DFT results

Calculations on the point defect Ge_{Si} in MnGdSi in P4/nmm, #129 (1 of 8 replaced) with DFT (r2SCAN) (remark: doubtful: the cell isn't fully relaxed) yield a substitutional energy of -0.2 eV. With r²SCAN+D3(BJ)-ATM, we obtain for the point defect Ga_{Mg} in Ag2MgGeO4 in I-4, #82 (1 of 4 replaced) (remark: doubtful: it includes the strain energy of another functional's geometry) a substitutional energy of 2.0 eV. With DFT (PBEsol), we obtain for the point defect Ba_{Eu} in InPt4Eu in F-43m, #216 (1 of 4 replaced) a substitutional energy of 1.2 eV. Calculations on C substituting for N in a sheet of HfNAt (1 in 8) with DFT (PBEsol) yield a substitutional energy of 3.6 eV. With DFT (PBEsol), we obtain for the point defect Mn_{Ni} in A15 NiV3 (1 of 8 replaced) a substitutional energy of -0.2 eV. Calculations on P substituting for N (next to 4 Hf, 1 Mo and 1 Ti) in Hf2TiMoN2 in Amm2 (1 in 8) with SevenNet-0 (machine-learned potential) yield a substitutional energy of 2.2 eV. With BEEF-vdW, we obtain for the point defect Sb_{Si} (site 1 of 4) in TiW2HfSi4 in Pm, #6 (1 of 16 replaced) (remark: doubtful: it includes the strain energy of another functional's geometry) a substitutional energy of 2.5 eV. Calculations on In substituting for Zr (15-fold site) in Mn5Si3-type Zr5Si3 in P63/mcm (1 in 20) with hybrid DFT (HSE06) yield a substitutional energy of 2.1 eV. With DFT (r2SCAN), we obtain for Au substituting for Pt in L12 Pt3Ag in Pm-3m (1 in 24) a substitutional energy of 0.2 eV. With DFT (PBEsol), we obtain for the point defect Ni_{Rh} in Al3RhHf2 in R-3m, #166 (1 of 4 replaced) a substitutional energy of 0.8 eV. Calculations on the point defect In_{Ti} in TiMnAgS4 in Imma, #74 (1 of 4 replaced) with hybrid DFT (HSE06) (remark: doubtful) yield a substitutional energy of 3.5 eV. Calculations on the point defect Li_{Mg} in Zn4CdMgO6 in Pm, #6 (1 of 4 replaced) with hybrid DFT (HSE06) (remark: doubtful: it includes the strain energy of another functional's geometry) yield a substitutional energy of 4.1 eV. Calculations on the point defect Sn_{Al} (site 1 of 3) in Al4Pt3IrCa2 in C222, #21 (1 of 12 replaced) with DFT (PBEsol) yield a substitutional energy of 0.8 eV. With hybrid DFT (HSE06), we obtain for the point defect Sn_{In} (site 5 of 8) in ordered InP0.125As0.875 in Cm, #8 (1 of 16 replaced) (remark: doubtful) a substitutional energy of 1.2 eV. With rev-vdW-DF2, we obtain for the point defect Sb_{Te} (site 5 of 5) in ordered Bi2S0.5Te2.5 in P1, #1 (1 of 15 replaced) (remark: doubtful: it includes the strain energy of another functional's geometry) a substitutional energy of 0.9 eV. With DFT (r2SCAN), we obtain for the point defect Pd_{Mo} in scheelite-type MoBaO4 in I4_1/a, #88 (1 of 4 replaced) a substitutional energy of 11.5 eV.